formula; case; method; remark; segregation energy from substitutional solution in the RhAl bulk (negative when the solute is bound) [eV]
Mg substituting for Al at the Σ5 (310)[001] symmetric tilt grain boundary in CsCl-type RhAl; substituting on the most open Al site, one solute atom per 0.84 nm²; DFT-r2SCAN; not checked against measurements; -0.07